Calculated properties

When a Ga atom (bonded to 5 O at 1.85 to 1.99 Å) in amorphous Ga-Zn oxide (Ga:Zn = 5:1) (defect-free, quenched sample 7) is calculated with LAK on r²SCAN geometries (remark: such values missed their lab check; a learned potential made the glass), the C_Q(⁷¹Ga) is 10.1 MHz.
When a Ga atom (bonded to 5 O; to 4 O without the defect; 3.31 Å from the defect) at an O vacancy (charge +2; the missing O was bonded to 2 Ga and 2 Zn; nearest metals Ga at 1.9 Å, Zn at 2.2 Å, Zn at 2.3 Å, Ga at 3.3 Å and Zn at 3.6 Å) in a-Ga-Zn-O (cation ratio Ga:Zn = 1:1) is calculated with LAK on r²SCAN geometries (remark: such values missed their lab check; a learned potential made the glass; includes a lasting rearrangement of the glass), the C_Q(⁷¹Ga) is -14.4 MHz.
We ran r²SCAN on a Ga atom (bonded to 4 O; 3.46 Å from the defect) at an O vacancy with one H 2.9 Å away (charge -1; as H on metal; the missing O was bonded to 4 Ga; the metals nearest to the vacant site are Ga at 1.4 Å, Ga at 1.5 Å, Ga at 2.4 Å, Ga at 3.5 Å and Ga at 3.8 Å) in amorphous In-Ga oxide (In:Ga = 1:5) (remark: such values missed their lab check; a learned potential made the glass; metals trap two of the electrons, and in HSE06 such forms are almost never as stable as charge +1) and found that its C_Q(⁷¹Ga) is 28.4 MHz and its asymmetry parameter of the nuclear quadrupole interaction is 0.76.
We ran r²SCAN on a Ga atom (bonded to 4 O; 3.36 Å from the defect) at interstitial H (charge -1; as H on metal; nearest metals Ga at 1.5 Å, Ga at 2.5 Å, Ga at 3.0 Å, Ga at 3.1 Å and Ga at 3.3 Å) in amorphous In-Ga oxide (In:Ga = 1:2) (remark: such values missed their lab check; a learned potential made the glass; usually not the lowest form at this charge; the sign means little, as η is near 1) and found that its C_Q(⁷¹Ga) is -12.1 MHz and its asymmetry parameter of the nuclear quadrupole interaction is 0.92.
We ran LAK on r²SCAN geometries on a Ga atom (bonded to 5 O; 2.48 Å from the defect) at interstitial H (charge -1; as a hydroxyl; nearest metals Zn at 2.4 Å, Ga at 2.5 Å, In at 2.6 Å, Zn at 2.7 Å and Zn at 2.7 Å) in amorphous oxide with a metal composition of In:Ga:Zn = 1:4:1 (remark: such values missed their lab check; a learned potential made the glass; it may ionize in a larger cell; metals trap two of the electrons, and in HSE06 such forms are almost never as stable as charge +1) and found that its C_Q(⁷¹Ga) is -25.6 MHz.
When a Ga atom (bonded to 4 O; 3.56 Å from the defect) at an O vacancy holding two H (charge +2; as one H on metal and a hydroxyl; the missing O was bonded to 1 In and 2 Ga; nearest metals Ga at 1.9 Å, In at 1.9 Å, Ga at 3.1 Å, Ga at 3.2 Å and Ga at 3.6 Å) in amorphous oxide with a metal composition of In:Ga:Zn = 2:3:1 is calculated with LAK on r²SCAN geometries (remark: such values missed their lab check; a learned potential made the glass; includes a lasting rearrangement of the glass), the C_Q(⁷¹Ga) is -17.6 MHz.
When a Ga atom (bonded to 4 O; 3.17 Å from the defect) at an O vacancy holding one H (charge -1; as H on metal; the missing O was bonded to 2 Ga and 1 Zn; nearest metals Zn at 1.8 Å, Ga at 1.8 Å, Ga at 2.4 Å, Ga at 3.0 Å and Ga at 3.2 Å) in a-Ga-Zn-O (cation ratio Ga:Zn = 2:1) is calculated with r²SCAN (remark: such values missed their lab check; a learned potential made the glass; it may ionize in a larger cell; metals trap two of the electrons), the C_Q(⁷¹Ga) is 15.2 MHz and the asymmetry parameter of the nuclear quadrupole interaction is 0.73.
We ran HSE06 on r²SCAN geometries on a Ga atom (bonded to 4 O; 3.27 Å from the defect) at an O vacancy holding one H (charge +1; as H on metal; the missing O was bonded to 3 Ga; nearest metals Ga at 1.8 Å, Ga at 2.1 Å, Ga at 2.4 Å, Ga at 3.2 Å and Ga at 3.5 Å) in amorphous Ga2O3 (remark: such values missed their lab check; a learned potential made the glass; the sign means little, as η is near 1) and found that its C_Q(⁷¹Ga) is -18.9 MHz.